First-principles data

Calculations on Ir2Pd (space group I4/mmm, #139) (-3% [001] uniaxial strain) with GGA-PBE yield an electronic DOS in a window of about ±0.2 eV centered on the Fermi energy of 1.261 states/eV per atom, a strain energy per atom of 10.36 meV atom⁻¹ and a uniaxial stress (tension positive) of -7.797 GPa.
Calculations on HgPbTe2 (space group R-3m, #166) with GGA-PBE yield an electronic DOS in a window of about ±0.2 eV centered on the Fermi energy of 0.354 states/eV per atom and a Fermi-surface average of vF of 7.311 10⁵ m/s.
Calculations on Bi2CdHf (space group R-3m, #166) with GGA-PBEsol yield an electronic DOS in a window of about ±0.2 eV centered on the Fermi energy of 0.405 states/eV per atom and a Fermi-surface average of vF of 7.155 10⁵ m/s.
With GGA-PBEsol, we obtain for B2 nickel monoaluminide an electronic DOS in a window of about ±0.2 eV centered on the Fermi energy of 0.422 states/eV per atom and a Fermi-surface average of vF of 6.967 10⁵ m/s.
With GGA-PBE, we obtain for In (space group Pm-3m) an electronic DOS in a window of about ±0.2 eV centered on the Fermi energy of 0.560 states/eV per atom and a Fermi-surface average of vF of 13.10 10⁵ m/s.
Calculations on nickel disilicide (space group P-3m1, #164) (constrained to the NiAl2 lattice) with GGA-PBEsol yield an electronic DOS in a window of about ±0.2 eV centered on the Fermi energy of 0.469 states/eV per atom.
Calculations on Cr6FeNi (space group Pm-3) with GGA-PBE yield an electronic DOS in a window of about ±0.2 eV centered on the Fermi energy of 1.373 states/eV per atom, a spin polarization near the Fermi level of 12.58 % and a highest spin magnetic moment among all atomic sites of 1.164 μ_B.
Calculations on NiAl2 (space group Fm-3m) (on the lattice of RhAl2) with LDA (VWN) yield an electronic DOS in a window of about ±0.2 eV centered on the Fermi energy of 0.464 states/eV per atom, a Fermi-surface average of vF of 8.645 10⁵ m/s and a highest spin magnetic moment among all atomic sites of 0.000 μ_B.
With GGA-PBEsol, we obtain for HfTiVN3 (space group I4mm) (-1.2% biaxial strain in the (001) plane) an electronic DOS in a window of about ±0.2 eV centered on the Fermi energy of 0.481 states/eV per atom, a strain energy per atom of 6.499 meV atom⁻¹ and a ⟨σ∥⟩ (tension positive) of -9.184 GPa.
Calculations on GeSi2C2Sn (space group Cm) (+1% uniaxial strain along [010]) with optB88-vdW yield an electronic DOS in a window of about ±0.2 eV centered on the Fermi energy of 0.047 states/eV per atom.
Calculations on hcp strontium with r2SCAN meta-GGA yield an electronic DOS in a window of about ±0.2 eV centered on the Fermi energy of 1.176 states/eV per atom.
Calculations on Ge3NiPd5 (space group Amm2, #38) with WC yield an electronic DOS in a window of about ±0.2 eV centered on the Fermi energy of 0.242 states/eV per atom.
With PBE+D3(BJ), we obtain for HgSeSnTe (space group Pmm2, #25) an electronic DOS in a window of about ±0.2 eV centered on the Fermi energy of 0.231 states/eV per atom and a Fermi-surface average of vF of 6.880 10⁵ m/s.
Calculations on C2GeTi4Zn (space group P-6m2, #187) with DFT-LDA yield an electronic DOS in a window of about ±0.2 eV centered on the Fermi energy of 0.502 states/eV per atom.
Calculations on theta-TaN (space group P-6m2) (-1.5% biaxial strain in the (0001) plane) with SCAN yield an electronic DOS in a window of about ±0.2 eV centered on the Fermi energy of 0.029 states/eV per atom, a strain energy per atom of 13.18 meV atom⁻¹ and a ⟨σ∥⟩ (tension positive) of -13.19 GPa.
With GGA-PBE, we obtain for Pb2FeTaO6 (space group P4/mmm) (on the lattice of Ba2FeTaO6) (remark: doubtful: the average over energy may be far from the value at the Fermi level itself, and can even change the other way) an electronic DOS in a window of about ±0.2 eV centered on the Fermi energy of 0.246 states/eV per atom and a spin polarization near the Fermi level of -59.08 %.
With rSCAN, we obtain for AsBaY (space group I4/mmm, #139) (under biaxial strain of +1% in the (110) plane) an electronic DOS in a window of about ±0.2 eV centered on the Fermi energy of 0.920 states/eV per atom.
With GGA-PBE, we obtain for Mn2Ni (space group I4/mmm, #139) (remark: not the ground state) an electronic DOS in a window of about ±0.2 eV centered on the Fermi energy of 1.404 states/eV per atom, a Fermi-surface average of vF of 2.551 10⁵ m/s, a spin polarization near the Fermi level of 25.51 % and a highest spin magnetic moment among all atomic sites of 1.133 μ_B.
Calculations on InS3Zr2 (space group P-3m1, #164) (pressure: 0.5 GPa) with r²SCAN+rVV10 yield an electronic DOS in a window of about ±0.2 eV centered on the Fermi energy of 0.445 states/eV per atom.
Calculations on L10 PtZn (space group P4/mmm) (+1% biaxial strain in the (001) plane, other dimensions held) with revPBE yield an electronic DOS in a window of about ±0.2 eV centered on the Fermi energy of 0.219 states/eV per atom and a Fermi-surface average of vF of 11.03 10⁵ m/s.
With r2SCAN meta-GGA, we obtain for In2Sb2PAs3 (space group Pmm2) (+3.38% shear strain between [010] and [001]) (remark: doubtful) an electronic DOS in a window of about ±0.2 eV centered on the Fermi energy of 0.224 states/eV per atom.
With GGA-PBEsol, we obtain for MoN4W2Zr (space group P2/m, #10) (under biaxial strain of -1% in the (001) plane) an electronic DOS in a window of about ±0.2 eV centered on the Fermi energy of 0.403 states/eV per atom, a strain energy per atom of 4.873 meV atom⁻¹ and a ⟨σ∥⟩ (tension positive) of -7.468 GPa.
Calculations on CaF2-type platinum dialuminide with GGA-PBEsol yield an electronic DOS in a window of about ±0.2 eV centered on the Fermi energy of 0.391 states/eV per atom and a Fermi-surface average of vF of 9.925 10⁵ m/s.
Calculations on CHf4N4Zr (space group R3m, #160) with GGA-PBEsol yield an electronic DOS in a window of about ±0.2 eV centered on the Fermi energy of 0.312 states/eV per atom.